DFT results

transition-state theory on HSE06-D3(BJ)//r²SCAN+rVV10 run on a-HfO₂ slab with 6.7 surface OH per nm², (cyclopentadienyl)trimethoxohafnium adsorbed on a full inhibitor layer of aniline (bound by aniline + OH* → C6H6N* + H2O; 4.2 per nm²), 1.19 nm² cell, gas at 10 Pa (remark: not checked against measurements; one patch of a glass that a learned potential made; with estimated vibrations) finished: log10 of the equilibrium fractional coverage by the intact molecule, ignoring reactions (250 °C) = -8.2
transition-state theory on rev-vdW-DF2//r²SCAN+rVV10 run on clean (100) surface of TiN, H2 adsorbed on a full inhibitor layer of iodoethane (bound by EtI → C2H5* + I*; 1.7 per nm²), 1.78 nm² cell, gas at 10 Pa (remark: r2SCAN+rVV10 missed its lab check on layers' densities and losses) finished: log10 of the equilibrium fractional coverage by the intact molecule, ignoring reactions (250 °C) = -8.4